| compound | case | method | remark | result |
|---|---|---|---|---|
| H$_2$PO$_4$⁻ attack on a Si(OSiH$_3$)$_3$-OSiH$_3$ cluster representing SiO$_2$ with Si–O bond rupture in aqueous medium | 3 added explicit waters, c(etchant) = 1 mol/L, along the associative path | ωB97M-V/SMD//B3LYP-D4 | this method missed its lab check | gas-phase electronic term ΔE‡_gas of the Gibbs energy of activation at 25 °C -133.7 kJ mol⁻¹; implicit-solvent correction to the activation free energy at 25 °C 121.2 kJ mol⁻¹; ΔZPVE term in ΔG‡ (25 °C) 2.8 kJ mol⁻¹; thermal contribution to the activation enthalpy (excluding zero-point energy) at 25 °C -4.4 kJ mol⁻¹; entropy term (-TΔS) of the free energy barrier at 25 °C 73.7 kJ mol⁻¹ |
| aqueous cleavage of the B-O bond of BF2-OSi(OH)3 (a cluster model of borosilicate glass) by HO2⁻ (keeping its O-O bond) | 3 added explicit waters, c(etchant) = 1 mol/L, along the associative path | ωB97M-V/SMD//B3LYP-D4 | this method missed its lab check; rough, as its top isn't a saddle | gas-phase electronic term ΔE‡_gas of the Gibbs energy of activation at 25 °C 110.4 kJ mol⁻¹; implicit-solvent correction to the activation free energy at 25 °C 13.0 kJ mol⁻¹; ΔZPVE term in ΔG‡ (25 °C) -9.5 kJ mol⁻¹; thermal contribution to the activation enthalpy (excluding zero-point energy) at 25 °C 1.3 kJ mol⁻¹; entropy term (-TΔS) of the free energy barrier at 25 °C -4.4 kJ mol⁻¹ |
| Si-N cleavage reaction in the SiN_x wet etch by aqueous HF (model cluster Si(NH$_2$)$_2$(OH)-NHSiH$_3$) | no further explicit waters, etchant at 1 mol/L, associative path | ωB97M-V/SMD//B3LYP-D4 | this method missed its lab check; probably overstates the barrier, as another protonated group would leave first; ωB97M-V's Si-N barriers are far below those from measured etch rates | gas-phase electronic term ΔE‡_gas of the Gibbs energy of activation at 25 °C 141.6 kJ mol⁻¹; implicit-solvent correction to the activation free energy at 25 °C -15.4 kJ mol⁻¹; ΔZPVE term in ΔG‡ (25 °C) -10.0 kJ mol⁻¹; thermal contribution to the activation enthalpy (excluding zero-point energy) at 25 °C -1.5 kJ mol⁻¹; entropy term (-TΔS) of the free energy barrier at 25 °C 1.9 kJ mol⁻¹ |
| Ge-Ge bond scission of the Ge model cluster GeH(GeH$_3$)$_2$-GeH$_3$ by H$_3$O⁺-mediated acid hydrolysis in water | microsolvated by 3 additional H2O, c(etchant) = 1 mol/L, dissociative path | ωB97M-V/SMD//B3LYP-D4 | this method missed its lab check; ωB97M-V's barriers for Ge and SiGe are far above those from measured etch rates | gas-phase electronic term ΔE‡_gas of the Gibbs energy of activation at 25 °C 118.2 kJ mol⁻¹; implicit-solvent correction to the activation free energy at 25 °C 26.1 kJ mol⁻¹; ΔZPVE term in ΔG‡ (25 °C) -5.0 kJ mol⁻¹; thermal contribution to the activation enthalpy (excluding zero-point energy) at 25 °C 0.5 kJ mol⁻¹; entropy term (-TΔS) of the free energy barrier at 25 °C 53.2 kJ mol⁻¹ |
| Si(NH$_2$)$_2$(OH)-N(SiH$_3$)$_2$ + 2 HF reaction in water (Si–N cleavage, silicon nitride cluster model) | associative reaction path, 1 M etchant as a preformed complex, 3 added explicit waters | ωB97M-V/SMD//B3LYP-D4 | this method missed its lab check; probably overstates the barrier, as another protonated group would leave first; ωB97M-V's Si-N barriers are far below those from measured etch rates | gas-phase electronic term ΔE‡_gas of the Gibbs energy of activation at 25 °C 73.7 kJ mol⁻¹; implicit-solvent correction to the activation free energy at 25 °C 12.6 kJ mol⁻¹; ΔZPVE term in ΔG‡ (25 °C) -11.6 kJ mol⁻¹; thermal contribution to the activation enthalpy (excluding zero-point energy) at 25 °C -4.8 kJ mol⁻¹; entropy term (-TΔS) of the free energy barrier at 25 °C 9.6 kJ mol⁻¹ |
| the aqueous cleavage of the Ge-H bond of Ge(SiH3)3-H (a cluster model of SiGe) by HF2⁻ with NH4⁺ | 3 further explicit waters, etchant at 1 mol/L, its parts already together, direct path with no adduct | ωB97M-V/SMD//B3LYP-D4 | this method missed its lab check; ωB97M-V's barriers for Ge and SiGe are far above those from measured etch rates | gas-phase electronic term ΔE‡_gas of the Gibbs energy of activation at 25 °C 111.0 kJ mol⁻¹; implicit-solvent correction to the activation free energy at 25 °C -24.4 kJ mol⁻¹; ΔZPVE term in ΔG‡ (25 °C) -0.7 kJ mol⁻¹; thermal contribution to the activation enthalpy (excluding zero-point energy) at 25 °C 3.6 kJ mol⁻¹; entropy term (-TΔS) of the free energy barrier at 25 °C 45.9 kJ mol⁻¹ |
| Sn-O scission by H$_3$PO$_4$(aq) in Sn(CH$_3$)(OH)$_2$-OSn(OH)$_2$CH$_3$ (Sn-oxo resist cluster model) | plus 3 explicit H2O, etchant conc. 1 M, route beginning with attachment of the incoming group to the metal | ωB97M-V/SMD//B3LYP-D4 | this method missed its lab check; a deeper minimum may come first, from which it would be higher; rough, as its top isn't a saddle; the metal has fewer neighbors than in many solids, so may react far more easily than its film; the metal may hold too few waters; ωB97M-V's barriers on metals are below measured ones; forms with a further bridge, which can be much lower, were left out | gas-phase electronic term ΔE‡_gas of the Gibbs energy of activation at 25 °C -95.9 kJ mol⁻¹; implicit-solvent correction to the activation free energy at 25 °C 137.1 kJ mol⁻¹; thermal contribution to the activation enthalpy (excluding zero-point energy) at 25 °C 2.2 kJ mol⁻¹; entropy term (-TΔS) of the free energy barrier at 25 °C -7.0 kJ mol⁻¹ |
| aqueous cleavage of the Sn-O bond of Sn(OH)3-OIn(OH)2(H2O) (a cluster model of an oxide of In, Ga, Zn or Sn, such as IGZO or ITO) by HF with H3O⁺ | via initial addition of the incoming ligand to the metal, 1 M etchant as a preformed complex, 3 added explicit waters | ωB97M-V/SMD//B3LYP-D4 | this method missed its lab check; the metal has fewer neighbors than in many solids, so may react far more easily than its film; the metal may hold too few waters; ωB97M-V's barriers on metals are below measured ones; forms with a further bridge, which can be much lower, were left out | gas-phase electronic term ΔE‡_gas of the Gibbs energy of activation at 25 °C -60.5 kJ mol⁻¹; implicit-solvent correction to the activation free energy at 25 °C 114.4 kJ mol⁻¹; ΔZPVE term in ΔG‡ (25 °C) -0.5 kJ mol⁻¹; thermal contribution to the activation enthalpy (excluding zero-point energy) at 25 °C 1.1 kJ mol⁻¹ |
| reaction of H$_3$PO$_4$ with MoO$_2$(OH)–OMoO$_2$OH (model compound for MoO$_3$) that cleaves the Mo–O linkage in aqueous solution | etchant at 1 mol/L, no additional explicit waters, path with prior binding of the new group to the metal | ωB97M-V/SMD//B3LYP-D4 | this method missed its lab check; the metal has fewer neighbors than in many solids, so may react far more easily than its film; the metal may hold too few waters; ωB97M-V's barriers on metals are below measured ones; forms with a further bridge, which can be much lower, were left out | gas-phase electronic term ΔE‡_gas of the Gibbs energy of activation at 25 °C 58.1 kJ mol⁻¹; implicit-solvent correction to the activation free energy at 25 °C -14.4 kJ mol⁻¹; ΔZPVE term in ΔG‡ (25 °C) -6.6 kJ mol⁻¹; thermal contribution to the activation enthalpy (excluding zero-point energy) at 25 °C 0.0 kJ mol⁻¹; entropy term (-TΔS) of the free energy barrier at 25 °C -1.3 kJ mol⁻¹ |
| the aqueous cleavage of the Si-O bond of Si(OSiH3)(OH)2-OSiH3 (a cluster model of SiO2) by OH⁻ | 4 further explicit waters, etchant at 1 mol/L, associative path | ωB97M-V/SMD//B3LYP-D4 | this method missed its lab check | gas-phase electronic term ΔE‡_gas of the Gibbs energy of activation at 25 °C 49.1 kJ mol⁻¹; implicit-solvent correction to the activation free energy at 25 °C 6.5 kJ mol⁻¹; ΔZPVE term in ΔG‡ (25 °C) 1.4 kJ mol⁻¹; thermal contribution to the activation enthalpy (excluding zero-point energy) at 25 °C -4.8 kJ mol⁻¹; entropy term (-TΔS) of the free energy barrier at 25 °C 11.5 kJ mol⁻¹ |
| the aqueous cleavage of the Si-O bond of Si(NH2)(OH)2-OSiH3 (a cluster model of silicon oxynitride) by HF2⁻ with NH4⁺ | 3 further explicit waters, etchant at 1 mol/L, its parts already together, associative path | ωB97M-V/SMD//B3LYP-D4 | this method missed its lab check; probably overstates the barrier, as another protonated group would leave first; a lower path may exist | gas-phase electronic term ΔE‡_gas of the Gibbs energy of activation at 25 °C 74.4 kJ mol⁻¹; implicit-solvent correction to the activation free energy at 25 °C -9.2 kJ mol⁻¹; ΔZPVE term in ΔG‡ (25 °C) -9.1 kJ mol⁻¹; thermal contribution to the activation enthalpy (excluding zero-point energy) at 25 °C 0.5 kJ mol⁻¹; entropy term (-TΔS) of the free energy barrier at 25 °C 0.9 kJ mol⁻¹ |
| Si-O bond-breaking step in wet etching of Ti silicate by aqueous H$_3$PO$_4$ (cluster model Si(OH)$_3$-OTi(OH)$_3$) | 3 added explicit waters, c(etchant) = 1 mol/L, along the associative path | ωB97M-V/SMD//B3LYP-D4 | this method missed its lab check; the metal has fewer neighbors than in many solids, so may react far more easily than its film; the metal may hold too few waters; forms with a further bridge, which can be much lower, were left out | gas-phase electronic term ΔE‡_gas of the Gibbs energy of activation at 25 °C 178.0 kJ mol⁻¹; implicit-solvent correction to the activation free energy at 25 °C -114.1 kJ mol⁻¹; ΔZPVE term in ΔG‡ (25 °C) -3.9 kJ mol⁻¹; thermal contribution to the activation enthalpy (excluding zero-point energy) at 25 °C 1.1 kJ mol⁻¹; entropy term (-TΔS) of the free energy barrier at 25 °C -2.5 kJ mol⁻¹ |
| the aqueous cleavage of the Si-C bond of SiF3-CH=CH2 (a cluster model of a low-k film, as made or after a plasma) by water | 3 further explicit waters, in pure water, associative path | ωB97M-V/SMD//B3LYP-D4 | this method missed its lab check | gas-phase electronic term ΔE‡_gas of the Gibbs energy of activation at 25 °C 111.4 kJ mol⁻¹; implicit-solvent correction to the activation free energy at 25 °C -36.0 kJ mol⁻¹; ΔZPVE term in ΔG‡ (25 °C) -3.8 kJ mol⁻¹; thermal contribution to the activation enthalpy (excluding zero-point energy) at 25 °C -2.4 kJ mol⁻¹; entropy term (-TΔS) of the free energy barrier at 25 °C 48.5 kJ mol⁻¹ |
| H$_3$O⁺-assisted hydrolysis of MoO$_2$(OH)–OMoO$_2$OH (a cluster mimicking MoO$_3$) at the Mo–O bond in water | explicit solvation by 6 extra waters, 1 molar etchant, hydrolytic mechanism | ωB97M-V/SMD//B3LYP-D4 | this method missed its lab check; the metal has fewer neighbors than in many solids, so may react far more easily than its film; the metal may hold too few waters; ωB97M-V's barriers on metals are below measured ones; forms with a further bridge, which can be much lower, were left out | gas-phase electronic term ΔE‡_gas of the Gibbs energy of activation at 25 °C 37.8 kJ mol⁻¹; implicit-solvent correction to the activation free energy at 25 °C 9.0 kJ mol⁻¹; ΔZPVE term in ΔG‡ (25 °C) -7.1 kJ mol⁻¹; thermal contribution to the activation enthalpy (excluding zero-point energy) at 25 °C -1.1 kJ mol⁻¹; entropy term (-TΔS) of the free energy barrier at 25 °C -0.5 kJ mol⁻¹ |
| aqueous PO(OH)$_2$-OPO(OH)$_2$ + HF$_2$⁻ reaction (P–O cleavage, cluster model of phosphosilicate glass) | 3 added explicit waters, c(etchant) = 1 mol/L, along the associative path | ωB97M-V/SMD//B3LYP-D4 | this method missed its lab check | gas-phase electronic term ΔE‡_gas of the Gibbs energy of activation at 25 °C 92.1 kJ mol⁻¹; implicit-solvent correction to the activation free energy at 25 °C -8.9 kJ mol⁻¹; ΔZPVE term in ΔG‡ (25 °C) 2.7 kJ mol⁻¹; thermal contribution to the activation enthalpy (excluding zero-point energy) at 25 °C -1.9 kJ mol⁻¹; entropy term (-TΔS) of the free energy barrier at 25 °C 4.4 kJ mol⁻¹ |
| OH⁻-driven scission of the Hf–O bond of Hf(OH)$_3$–OZr(OH)$_3$, a cluster model of doped or mixed HfO$_2$, in aqueous solution | explicit solvation by 3 extra waters, 1 molar etchant, hydrolytic mechanism | ωB97M-V/SMD//B3LYP-D4 | this method missed its lab check; the metal has fewer neighbors than in many solids, so may react far more easily than its film; the metal may hold too few waters; ωB97M-V's barriers on metals are below measured ones; forms with a further bridge, which can be much lower, were left out | gas-phase electronic term ΔE‡_gas of the Gibbs energy of activation at 25 °C 71.6 kJ mol⁻¹; implicit-solvent correction to the activation free energy at 25 °C -20.8 kJ mol⁻¹; ΔZPVE term in ΔG‡ (25 °C) 6.3 kJ mol⁻¹; thermal contribution to the activation enthalpy (excluding zero-point energy) at 25 °C -5.3 kJ mol⁻¹; entropy term (-TΔS) of the free energy barrier at 25 °C 10.6 kJ mol⁻¹ |
| aqueous cleavage of the Ge-Ge bond of GeH-Ge at a corner of a ten-atom cage cut from germanium and capped with H, as on a (111) face (a cluster model of germanium) by water | 3 additional explicit water molecules, pure water, direct pathway without an adduct | ωB97M-V/SMD//B3LYP-D4 | this method missed its lab check; rough, as its top isn't a saddle; ωB97M-V's barriers for Ge and SiGe are far above those from measured etch rates | gas-phase electronic term ΔE‡_gas of the Gibbs energy of activation at 25 °C 202.0 kJ mol⁻¹; implicit-solvent correction to the activation free energy at 25 °C -86.8 kJ mol⁻¹; ΔZPVE term in ΔG‡ (25 °C) 1.4 kJ mol⁻¹; thermal contribution to the activation enthalpy (excluding zero-point energy) at 25 °C 1.2 kJ mol⁻¹; entropy term (-TΔS) of the free energy barrier at 25 °C 44.2 kJ mol⁻¹ |
| the aqueous cleavage of the Si-N bond of Si(NH2)3-NH2 (a cluster model of silicon nitride) by water | 4 further explicit waters, in pure water, associative path | ωB97M-V/SMD//B3LYP-D4 | this method missed its lab check; ωB97M-V's Si-N barriers are far below those from measured etch rates | gas-phase electronic term ΔE‡_gas of the Gibbs energy of activation at 25 °C 34.4 kJ mol⁻¹; implicit-solvent correction to the activation free energy at 25 °C -16.8 kJ mol⁻¹; ΔZPVE term in ΔG‡ (25 °C) 9.4 kJ mol⁻¹; thermal contribution to the activation enthalpy (excluding zero-point energy) at 25 °C -3.1 kJ mol⁻¹; entropy term (-TΔS) of the free energy barrier at 25 °C 51.7 kJ mol⁻¹ |